First-principles data

| formula | system | theory | remark | energy of the heaped or upright form less the flat-lying form [eV] |
|---|---|---|---|---|
| supported W_6 cluster on bare TiN(111), Ti-terminated | unreacted with the surface | RPBE | the same calculation in r2SCAN+rVV10 missed its lab check; a larger cell may hold a lower, longer shape; the slab's magnetism may be an artefact | 0.89 |
| palladium cluster containing 2 atoms on alpha-cristobalite SiO2(101), single silanol density 4.9 per nm² | unreacted with the surface | r²SCAN+rVV10 | this method missed its lab check | 0.82 |